{"compound": "aluminum and titanium co-doped monoclinic Hf0.5Zr0.5O2 (P21/c) on 12.5% and 6.25% of cation sites respectively, with 3.12% of O sites vacant for charge compensation", "system": "unstressed, disorder represented by a single Hf13Zr13Al4Ti2O62 quasirandom cell", "method": "HSE06", "remark": "not checked against measurements", "shortest edge of the pseudocubic cell [Å]": 5.084, "middle edge of the pseudocubic cell [Å]": 5.100, "longest edge of the pseudocubic cell [Å]": 5.278}
{"compound": "P21/c Hf0.5Zr0.5O2 with 3.12% of the cations replaced by Ca, charge-balanced by O vacancies at 1.56% site concentration", "system": "Zr16Hf15CaO63 SQS supercell, one configuration, matched to the polar phase's (111) plane at 0% biaxial strain, own lowest-energy orientation", "method": "r2SCAN+rVV10", "remark": "not checked against measurements; the monoclinic phase is strongly distorted", "shortest edge of the pseudocubic cell [Å]": 5.077, "middle edge of the pseudocubic cell [Å]": 5.175, "longest edge of the pseudocubic cell [Å]": 5.393}
{"compound": "P21/c monoclinic phase of HfO2 with Ti dopants occupying 6.25% of cation sites", "system": "Hf30Ti2O64 SQS supercell, one configuration, matched to the polar phase's (001) plane at +2% biaxial strain, own lowest-energy orientation", "method": "PBEsol", "remark": "not checked against measurements", "shortest edge of the pseudocubic cell [Å]": 5.097, "middle edge of the pseudocubic cell [Å]": 5.098, "longest edge of the pseudocubic cell [Å]": 5.323}
{"compound": "P21/c monoclinic phase of Hf0.5Zr0.5O2 with Ti dopants occupying 18.8% of cation sites", "system": "unstressed, disorder represented by a single Hf13Zr13Ti6O64 quasirandom cell", "method": "LDA", "remark": "not checked against measurements", "shortest edge of the pseudocubic cell [Å]": 5.009, "middle edge of the pseudocubic cell [Å]": 5.106, "longest edge of the pseudocubic cell [Å]": 5.192}
{"compound": "P21/c Hf0.5Zr0.5O2 with 3.12% of the cations replaced by Sr, charge-balanced by O vacancies at 1.56% site concentration", "system": "unstressed, disorder represented by a single Zr16Hf15SrO63 quasirandom cell", "method": "r²SCAN", "remark": "not checked against measurements", "shortest edge of the pseudocubic cell [Å]": 5.145, "middle edge of the pseudocubic cell [Å]": 5.218, "longest edge of the pseudocubic cell [Å]": 5.324}
{"compound": "lanthanum and scandium co-doped monoclinic HfO2 (P21/c) on 6.25% and 6.25% of cation sites respectively, with 3.12% of O sites vacant for charge compensation", "system": "unstressed, disorder represented by a single Hf28La2Sc2O62 quasirandom cell", "method": "PBEsol", "remark": "not checked against measurements", "shortest edge of the pseudocubic cell [Å]": 5.139, "middle edge of the pseudocubic cell [Å]": 5.191, "longest edge of the pseudocubic cell [Å]": 5.280}
{"compound": "antipolar orthorhombic Pbca HfO2 with cation fractions of 6.25% indium and 6.25% tantalum", "system": "unstressed, disorder represented by a single Hf28In2Ta2O64 quasirandom cell", "method": "PBEsol", "remark": "not checked against measurements", "shortest edge of the pseudocubic cell [Å]": 4.989, "middle edge of the pseudocubic cell [Å]": 5.047, "longest edge of the pseudocubic cell [Å]": 5.215}
{"compound": "tetragonal (P42/nmc) Hf0.5Zr0.5O2 with Ba on 6.25% of the cation sites and compensating vacancies on 3.12% of the O sites", "system": "clamped to the polar phase's (111) plane at -2% biaxial strain, in its own lowest orientation, one quasi-random Hf15Zr15Ba2O62 cell", "method": "r²SCAN", "remark": "not checked against measurements; the tetragonal cell is distorted, and is tetragonal only on average", "shortest edge of the pseudocubic cell [Å]": 5.121, "middle edge of the pseudocubic cell [Å]": 5.132, "longest edge of the pseudocubic cell [Å]": 5.225}
{"compound": "P21/c ZrO2 with 12.5% of the cations replaced by Er, charge-balanced by O vacancies at 3.12% site concentration", "system": "unstressed, disorder represented by a single Zr28Er4O62 quasirandom cell", "method": "LDA", "remark": "not checked against measurements", "shortest edge of the pseudocubic cell [Å]": 5.130, "middle edge of the pseudocubic cell [Å]": 5.184, "longest edge of the pseudocubic cell [Å]": 5.271}
{"compound": "orthorhombic antipolar ZrO2 (space group No. 61, Pbca) containing nickel on 3.12% of its cation sites and charge-balancing oxygen vacancies on 1.56% of its O sites", "system": "unstressed, disorder represented by a single Zr31NiO63 quasirandom cell", "method": "r2SCAN+rVV10", "remark": "not checked against measurements", "shortest edge of the pseudocubic cell [Å]": 5.028, "middle edge of the pseudocubic cell [Å]": 5.095, "longest edge of the pseudocubic cell [Å]": 5.254}
{"compound": "t-HfO2 (space group P42/nmc) co-doped with 12.5% La and 6.25% Ti on cation sites plus 3.12% compensating V_O per O site", "system": "unstressed, disorder represented by a single Hf26La4Ti2O62 quasirandom cell", "method": "LDA", "remark": "not checked against measurements; the tetragonal cell is distorted, and is tetragonal only on average", "shortest edge of the pseudocubic cell [Å]": 5.072, "middle edge of the pseudocubic cell [Å]": 5.095, "longest edge of the pseudocubic cell [Å]": 5.121}
{"compound": "P21/c monoclinic phase of Hf0.5Zr0.5O2 with Sn dopants occupying 6.25% of cation sites", "system": "Hf15Zr15Sn2O64 SQS supercell, one configuration, matched to the polar phase's (001) plane at 0% biaxial strain, own lowest-energy orientation", "method": "PBEsol", "remark": "not checked against measurements", "shortest edge of the pseudocubic cell [Å]": 5.033, "middle edge of the pseudocubic cell [Å]": 5.248, "longest edge of the pseudocubic cell [Å]": 5.270}
{"compound": "HfO2 with the monoclinic P21/c structure and dual cation substitution by Mg (6.25%) and Ta (12.5%)", "system": "unstressed, disorder represented by a single Hf26Ta4Mg2O64 quasirandom cell", "method": "r2SCAN+rVV10", "remark": "not checked against measurements", "shortest edge of the pseudocubic cell [Å]": 5.064, "middle edge of the pseudocubic cell [Å]": 5.158, "longest edge of the pseudocubic cell [Å]": 5.242}
{"compound": "orthorhombic antipolar HfO2 (space group No. 61, Pbca) containing magnesium on 3.12% of its cation sites and charge-balancing oxygen vacancies on 1.56% of its O sites", "system": "Hf31MgO63 SQS supercell, one configuration, matched to the polar phase's (001) plane at -3% biaxial strain, own lowest-energy orientation", "method": "PBEsol", "remark": "not checked against measurements", "shortest edge of the pseudocubic cell [Å]": 4.865, "middle edge of the pseudocubic cell [Å]": 5.064, "longest edge of the pseudocubic cell [Å]": 5.260}
{"compound": "t-ZrO2 (space group P42/nmc) with 6.25% Sc on cation sites, 1.56% compensating V_O and 3.12% uncompensated V_O, each per O site", "system": "unstressed, disorder represented by a single Zr30Sc2O61 quasirandom cell", "method": "r²SCAN", "remark": "not checked against measurements", "shortest edge of the pseudocubic cell [Å]": 5.085, "middle edge of the pseudocubic cell [Å]": 5.086, "longest edge of the pseudocubic cell [Å]": 5.192}
{"compound": "antiferroelectric orthorhombic (Pbca) Hf0.5Zr0.5O2 doped with nitrogen at 3.12% of the anion sites and compensated by vacancies at 1.56% of the oxygen sites", "system": "unstressed, disorder represented by a single Hf16Zr16O61N2 quasirandom cell", "method": "LDA", "remark": "not checked against measurements", "shortest edge of the pseudocubic cell [Å]": 4.975, "middle edge of the pseudocubic cell [Å]": 5.036, "longest edge of the pseudocubic cell [Å]": 5.190}
{"compound": "tetragonal (P42/nmc) HfO2 with Sc on 12.5% of the cation sites and compensating vacancies on 3.12% of the O sites", "system": "clamped to the polar phase's (111) plane at -2% biaxial strain, in its own lowest orientation, one quasi-random Hf28Sc4O62 cell", "method": "r2SCAN+rVV10", "remark": "not checked against measurements; the tetragonal cell is distorted, and is tetragonal only on average", "shortest edge of the pseudocubic cell [Å]": 5.045, "middle edge of the pseudocubic cell [Å]": 5.049, "longest edge of the pseudocubic cell [Å]": 5.123}
{"compound": "P21/c HfO2 with 6.25% of the cations replaced by Sc, charge-balanced by O vacancies at 1.56% site concentration", "system": "Hf30Sc2O63 SQS supercell, one configuration, matched to the polar phase's (001) plane at -2% biaxial strain, own lowest-energy orientation", "method": "r²SCAN", "remark": "not checked against measurements", "shortest edge of the pseudocubic cell [Å]": 4.929, "middle edge of the pseudocubic cell [Å]": 5.135, "longest edge of the pseudocubic cell [Å]": 5.363}
{"compound": "antipolar orthorhombic (Pbca) ZrO2 with In on 3.12% of the cation sites and Nb on 3.12% of the cation sites", "system": "stress-free, one quasi-random Zr30InNbO64 cell", "method": "r2SCAN+rVV10", "remark": "not checked against measurements", "shortest edge of the pseudocubic cell [Å]": 5.029, "middle edge of the pseudocubic cell [Å]": 5.082, "longest edge of the pseudocubic cell [Å]": 5.256}
{"compound": "polar o-ZrO2 with 6.25% of the cations replaced by Sc and 1.56% of the O sites left vacant as compensation", "system": "Zr30Sc2O63 SQS supercell, one configuration, matched to the polar phase's (111) plane at -3% biaxial strain, own lowest-energy orientation", "method": "r2SCAN+rVV10", "remark": "not checked against measurements", "shortest edge of the pseudocubic cell [Å]": 5.015, "middle edge of the pseudocubic cell [Å]": 5.047, "longest edge of the pseudocubic cell [Å]": 5.190}
{"compound": "monoclinic (P21/c) ZrO2 with Nd on 18.8% of the cation sites and compensating vacancies on 4.69% of the O sites", "system": "stress-free, one quasi-random Zr26Nd6O61 cell", "method": "r²SCAN", "remark": "not checked against measurements", "shortest edge of the pseudocubic cell [Å]": 5.241, "middle edge of the pseudocubic cell [Å]": 5.285, "longest edge of the pseudocubic cell [Å]": 5.375}
{"compound": "monoclinic (P21/c) HfO2 with Si on 6.25% of the cation sites", "system": "clamped to the polar phase's (001) plane at +2% biaxial strain, in its own lowest orientation, one quasi-random Hf30Si2O64 cell", "method": "PBEsol", "remark": "not checked against measurements", "shortest edge of the pseudocubic cell [Å]": 5.087, "middle edge of the pseudocubic cell [Å]": 5.095, "longest edge of the pseudocubic cell [Å]": 5.370}
{"compound": "monoclinic (P21/c) ZrO2 with Ce on 6.25% of the cation sites, with the dopants filling adjacent cation planes in turn, normal to the polar phase's b axis", "system": "stress-free, Zr30Ce2O64 cell", "method": "r2SCAN+rVV10", "shortest edge of the pseudocubic cell [Å]": 5.153, "middle edge of the pseudocubic cell [Å]": 5.254, "longest edge of the pseudocubic cell [Å]": 5.301}
{"compound": "75 cat.% Zr-doped tetragonal HfO2 (P42/nmc), dopants filling adjacent cation planes in turn normal to the polar-phase c axis", "system": "Zr24Hf8O64 supercell, zero stress", "method": "PBEsol", "shortest edge of the pseudocubic cell [Å]": 5.063, "middle edge of the pseudocubic cell [Å]": 5.063, "longest edge of the pseudocubic cell [Å]": 5.176}